DFT results

sodium beryllium indium fluoride NaBe2InF8 [C2/m] by r²SCAN → shortest Be–F bond length 1.47 Å, shortest In–F bond length 2.07 Å, shortest Na–F bond length 2.20 Å
radium indium ruthenium oxide Ra2InRuO6 [Fm-3m] by r²SCAN → max. atomic-sphere spin moment m_s 1.56 μB
intermetallic Ti3Pd2Pt [P4/mmm] by r²SCAN → magnitude of the Ti spin magnetic moment with spin-orbit coupling 0.61 μB
lanthanum cobalt rhodium germanide La2CoRhGe4 [Amm2] by r²SCAN → bulk modulus 96 GPa
ytterbium chromium carbide Yb2Cr2C3 [C2/m] by r²SCAN → elastic stiffness C11 261 GPa, elastic stiffness C12 81.0 GPa, elastic stiffness C13 69.4 GPa, elastic stiffness C22 171 GPa, elastic stiffness C23 95.5 GPa, elastic stiffness C33 235 GPa
intermetallic CsKCa2Bi2 [P4mm] by r2SCAN+rVV10 → main component V_zz of the EFG tensor at Cs 0.36 ×10²¹ V/m², (V_xx − V_yy)/V_zz at the Cs site 0.00, magnitude of e²qQ/h at the Cs site 0.030 MHz, highest Cs NQR frequency 0.006 MHz, main component V_zz of the EFG tensor at K -0.18 ×10²¹ V/m², (V_xx − V_yy)/V_zz at the K site 0.00
strontium manganese chromium oxide SrMnCr2O8 [P-3m1] by r2SCAN+U → Pugh's ratio B/G 3.03, P-wave velocity V_P 5.25 km/s, transverse speed of sound 2.51 km/s, mean sound velocity v_m 2.83 km/s, Debye temperature T_D 342 K, minimum phonon thermal conductivity 0.94 W/(m K)
KGeH3 [Pnma] by r²SCAN → shortest Ge–H bond length 1.59 Å, shortest K–H bond length 2.80 Å
intermetallic Ca2Cu7Zn3 [P2/m] by r²SCAN → shear modulus 40.1 GPa, Young's modulus (Y) 105 GPa, negative ratio of transverse to axial strain 0.31, theoretical density 6.49 g/cm3, inverse volume compressibility 92.1 GPa, Ranganathan–Ostoja-Starzewski anisotropy index 0.12
FrVI3 [P63/mmc] by r2SCAN+U+rVV10 → magnitude of the V spin magnetic moment with spin-orbit coupling 2.66 μB
intermetallic Pd6Pt2Cu [C2/m] by r²SCAN → ω_p 5.40 eV, root-mean-square Fermi velocity 3.65 ×10⁵ m/s, ρ_0λ product 7.39 ×10⁻¹⁶ Ω m², ħω_p,min 4.78 eV, maximum plasma frequency 5.98 eV, ρ × λ (best axis) 6.53 ×10⁻¹⁶ Ω m²
Pt4GaSb [P4/mmm] by r²SCAN → reflectance at 450 nm 55 %, reflectance at 550 nm 60 %, reflectance at 633 nm 61 %, reflectance at 650 nm 61 %
potassium neptunium fluoride KNpF6 [Fm-3m] by r²SCAN → V/N 26 Å^3/atom
K2AgInF6 [R-3] by r²SCAN → main component V_zz of the EFG tensor at In 0.54 ×10²¹ V/m², (V_xx − V_yy)/V_zz at the In site 0.00, magnitude of e²qQ/h at the In site 10.1 MHz, highest In NQR frequency 1.68 MHz, main component V_zz of the EFG tensor at F 8.28 ×10²¹ V/m², (V_xx − V_yy)/V_zz at the F site 0.03
Y6S5 [C2/m] by r²SCAN → DOS at the Fermi level 0.43 per eV per atom
Ca2IrAu [P4/mmm] by r²SCAN → formation enthalpy -0.5 eV/atom
Y3MgRhPt2Zn2 [Amm2] by r²SCAN → elastic stiffness C11 133 GPa, elastic stiffness C12 87.3 GPa, elastic stiffness C13 89.0 GPa, elastic stiffness C22 142 GPa, elastic stiffness C23 71.8 GPa, elastic stiffness C33 142 GPa
neodymium telluride Nd2Te5 [Cmcm] by r2SCAN+rVV10 → elastic stiffness C44 18.5 GPa, elastic stiffness C55 46.9 GPa, elastic stiffness C66 18.2 GPa
KPtAtO6 [P312] by r²SCAN → shortest Pt–O bond length 1.99 Å, shortest At–O bond length 2.05 Å, shortest K–O bond length 2.73 Å
Ba3SiBr2 [Immm] by r2SCAN+rVV10 → formation enthalpy -1.5 eV/atom
platinum gallium fluoride PtGaF6 [P-1] by r²SCAN → electron effective mass m_e* at 7° to [01−1] 2.7 m₀, electron effective mass m_e* at 4° to [011] 4.5 m₀, electron mass in a direction 3° away from the perpendicular to the b–c plane 34 m₀
lanthanum cobalt telluride La5Co2Te2 [Cmcm] by r2SCAN+rVV10 → formation enthalpy -0.8 eV/atom
intermetallic Ca2Ag2Al [Immm] by r²SCAN → mean atoms-in-molecules (AIM) charge on Ca 1.36 e, mean atoms-in-molecules (AIM) charge on Ag -1.32 e, mean atoms-in-molecules (AIM) charge on Al -0.08 e
barium lead fluoride Ba2PbF8 [Cm] by r²SCAN → bulk modulus 47 GPa